With r2SCAN meta-GGA, we obtain for a neutral Al interstitial in CaPtAuAl2 (P4/nmm) (30-atom cell) a largest shift of a host atom of 2.301 Å.
With HSE06 hybrid DFT, we obtain for the Sn_i^0 defect in trigonal Cl6 Cs2 Sn1 (#164) (cell size N_atoms = 27) a largest shift of a host atom of 0.599 Å.
Calculations on the O_i^0 defect in orthorhombic Mn1 O6 Pt3 (#65) (cell size N_atoms = 30) with r2SCAN meta-GGA (remark: not the ground state) yield a largest shift of a host atom of 0.677 Å.
Calculations on the C_i^0 defect in cubic Mn1 Ru1 Si1 Ti1 (#216) (cell size N_atoms = 32) with r2SCAN meta-GGA yield a largest shift of a host atom of 0.433 Å.
Calculations on the He_i^0 defect in tetragonal Al8 Pt1 (#139) (cell size N_atoms = 27) with r2SCAN meta-GGA yield a largest shift of a host atom of 0.319 Å.
Calculations on a neutral Nb interstitial in HfNb5C4 (P-1) (30-atom cell) with r2SCAN meta-GGA yield a largest shift of a host atom of 1.052 Å.
Calculations on the H_i^0 defect in tetragonal Mo2 V1 (#139) (cell size N_atoms = 27) with r2SCAN meta-GGA yield a largest shift of a host atom of 0.083 Å.
Calculations on the V_O^0 defect (site 2 of 3) in monoclinic Ge2 Lu2 O7 (#12) (cell size N_atoms = 33) with r2SCAN meta-GGA yield a largest shift of a host atom of 0.256 Å.
Calculations on the B_i^0 defect in tetragonal Ga1 N1 Sc2 Y1 (#123) (cell size N_atoms = 30) with r2SCAN meta-GGA yield a largest shift of a host atom of 0.920 Å.
With r2SCAN meta-GGA, we obtain for a neutral As interstitial in In4Ga3As4Sb3 (Cm) (42-atom cell) (remark: doubtful: the cell, or its vacuum, may be too small for this result) a largest shift of a host atom of 2.170 Å.
With r2SCAN+D3(BJ), we obtain for a neutral Ta interstitial in HfTa2SnSe8 (P2/m) (36-atom cell) a largest shift of a host atom of 3.307 Å.
With r2SCAN meta-GGA, we obtain for the F_i^0 defect in monoclinic Cd2 Pb1 Se3 (#15) (cell size N_atoms = 36) a largest shift of a host atom of 0.587 Å.